Task: estimate the PET-OMat-S (machine-learned potential) result for ordered Mn₂Ga₀.₅Al₀.₅N (P6̄m2, No. 187).
Answer: Voigt–Reuss–Hill shear modulus 80.53 GPa, E_Hill 205.2 GPa, C11 252.7 GPa, C12 87.25 GPa, C13 106.5 GPa and C33 257.9 GPa

Q: What does rev-vdW-DF2 give for Bi₂Si₃Se₉ (P6₃/m, No. 176)?
A: The reciprocal of the direction-averaged inverse hole effective mass is 1.273 m_e.

Task: estimate the PET-OMat-S (machine-learned potential) result for AuAgCo₂In₂ (P3m1, No. 156).
Answer: mean atomic volume 16.5 A^3/atom

Task: estimate the DFT (r2SCAN) result for BiO2 (C2/c) (-1.5% biaxial strain in the (100) plane).
Answer: CBM effective mass 0.68 m_e